Simulation summary

| Formula | Symmetry | Case | Theory | Remark | Result |
|---|---|---|---|---|---|
| a-Ga2O3 | - | Ga atom (bonded to 6 O; to 5 O without the defect; 3.71 Å from the defect) at an O vacancy holding one H (charge +1; as H on metal; the missing O was bonded to 3 Ga; nearest metals Ga at 1.9 Å, Ga at 2.2 Å, Ga at 2.3 Å, Ga at 3.3 Å and Ga at 3.7 Å) | DFT-r2SCAN | not checked against measurements; a learned potential made the glass; without the cell's charged background, about 0.2 eV higher per unit of positive charge; with the core hole its sign may differ | initial-state Ga 1s binding-energy shift (relative to its element's mean in the defect-free film) -0.22 eV; initial-state Ga 1s binding-energy shift (relative to the same atom without the defect) -0.10 eV |
| gas-phase ligand-exchange reaction SiH3N(CH3)2 + SiH2Cl2 → SiH3Cl + SiH2ClN(CH3)2 | - | - | ωB97M-V//ωB97X-D3(BJ) | not checked against measurements | activation enthalpy at 298 K (from separated reactants, singlet path) 33.8 kJ/mol |
| amorphous phase of In-Ga-Zn-O with 5:1:6 cation stoichiometry | - | 14 O atoms (those within 4 Å of the defect) at an O vacancy holding one H (charge -1; as H on metal; the missing O was bonded to 4 In; nearest metals In at 1.7 Å, In at 2.2 Å, In at 2.3 Å, In at 2.6 Å and In at 3.7 Å) | DFT-r2SCAN | not checked against measurements; a learned potential made the glass; it may ionize in a larger cell; metals trap two of the electrons, and in HSE06 such forms are almost never as stable as charge +1; without the cell's charged background, about 0.2 eV higher per unit of positive charge | mean initial-state O 1s binding-energy shift (relative to the same atoms without the defect) -0.03 eV |
| cubic BAs | #216 | Ge atom occupying an As lattice site, charge -1, no free-carrier scattering | HSE06 (partly with r2SCAN force constants) + T-matrix and Boltzmann transport | the same calculation in r2SCAN missed its lab check on dopants that give free carriers; the change in the bonds probably reaches beyond the atoms calculated | lattice thermal conductivity at 300 K (1e17 defects/cm³) 1620 W/(m K); lattice thermal conductivity at 300 K (1e18 defects/cm³) 1610 W/(m K); lattice thermal conductivity at 300 K (1e19 defects/cm³) 1480 W/(m K); lattice thermal conductivity at 300 K (1e20 defects/cm³) 920 W/(m K); lattice thermal conductivity at 300 K (1e21 defects/cm³) 322 W/(m K) |